Task: estimate the rev-vdW-DF2//r²SCAN+rVV10 result for the reaction Hf* + Cl* + Htfac(g) → Hf(tfac)* + HCl(g) (tfac = trifluoroacetylacetonate) at a top Hf atom (originally bonded to 4 O and 3 Cl) on surface-chlorinated monoclinic HfO2(-111) (Cl coverage: 9.2 atoms/nm²) (in-plane supercell area: 1.31 nm2) (remark: not checked against measurements; includes the strain of a crowded layer; may include a rearrangement of the surface).
Answer: reaction energy of the ligand's uptake -1.15 eV

Q: What does rev-vdW-DF2//r²SCAN+rVV10 give for the reaction HfBr* + F* + HBr(g) → HfBr2* + HF(g) at a top Hf atom (originally bonded to 6 F) on (100) HfF4 surface (in-plane supercell area: 1.52 nm2) (remark: not checked against measurements; a state may be metastable)?
A: The reaction energy of the ligand's uptake is 0.47 eV.

Q: What does ωB97M-V//r²SCAN+rVV10 give for the reaction InCl3(CH3CN)* + CH3CN(g) → InCl3(CH3CN)2* at a top In atom (originally bonded to 5 O) on bare bixbyite In2O3(111) (1.78 nm² cell) (remark: not checked against measurements; a state may be metastable)?
A: The reaction energy of the ligand's uptake is -0.98 eV.

Q: What does RPBE//r²SCAN+rVV10 give for the reaction Hf(hfac)3* + F* + Hhfac(g) → Hf(hfac)4* + HF(g) at a top Hf atom (originally bonded to already come out onto the surface, 6.3 Å from its site, and has 6 F) on fluorinated monoclinic HfO2(-111), with 18.3 F per nm² (in a rebuilt form of the surface, 1.31 nm² cell) (remark: not checked against measurements; crowded by its periodic images; the surface has many rebuilt forms, and lower ones may exist; the surface is metastable, as it has a lower form)?
A: The reaction energy of the ligand's uptake is 1.35 eV.

Q: What does r²SCAN+rVV10 give for the reaction AlBr* + F* + HBr(g) → AlBr2* + HF(g) at the added Al atom (originally bonded to 5 F) on α-AlF3(01-12) carrying one AlF3 adspecies (in-plane supercell area: 1.92 nm2) (remark: not checked against measurements; a state may be metastable)?
A: The reaction energy of the ligand's uptake is 0.48 eV.

Task: estimate the HSE06-D3(BJ)//r²SCAN+rVV10 result for the reaction Al(SCH3)* + CH3SH(g) → Al(SCH3)2* + H* (on O) at a top Al atom (originally bonded to 3 O) on bare α-Al2O3(0001) (1.37 nm² cell) (remark: not checked against measurements).
Answer: reaction energy of the ligand's uptake -2.27 eV

Q: What does rev-vdW-DF2//r²SCAN+rVV10 give for the reaction GaBr* + F* + HBr(g) → GaBr2* + HF(g) at a top Ga atom (originally bonded to 3 F and 2 O) on fluorine-passivated β-Ga2O3(010) with 11.6 fluorine atoms per nm² (in-plane supercell area: 1.37 nm2) (remark: not checked against measurements; a state may be metastable; the surface is metastable, as it has a lower form)?
A: The reaction energy of the ligand's uptake is -0.05 eV.